Computed values

Calculations on the gas-phase dissociative ionization e⁻ + BCl3(NMe3) → BCl3 + NMe3⁺ + 2 e⁻ with CCSD(T)//ωB97X-D3(BJ) (remark: not checked against measurements) yield a thermochemical threshold at 0 K of 9.24 eV.

With DD-RSH-CAM, we obtain for aluminum on the scandium site in cubic scandium oxide (Wyckoff 8a site, 6-fold coordinated by O, mean neighbour distance 2.12 Å) an aluminum displacement from the lattice site in the +2 charge state of 0.20 angstrom.

With RPBE at r2SCAN's lattice, we obtain for the magnesium–vacancy complex (Mg_Si–V_C) in 4H-silicon carbide (4H polytype, charge -2, Cs symmetry, local vibrational mode: the 3rd highest of 3, mostly of atoms other than the defect's Mg, in a phonon gap) (remark: its lab check passed, but had no case like this) an ω_harm of 668 cm⁻¹.

With ωB97X-D3(BJ), we obtain for Ta(CH3)3Cl2 + CH3CH2OH → Ta(CH3CH2O)(CH3)3Cl + HCl (gas-phase protonolysis) a distance between the newly bonded Ta and O atoms in the first product of 1.85 angstrom, a MBO of the newly formed Ta–O bond in product 1 of 1.21, a Ta Hirshfeld charge (first product) of 0.71 e, a H-Cl distance (new bond, second product) of 1.28 angstrom and a Mayer bond order (MBO) of the newly formed H–Cl bond in the second product of 0.99.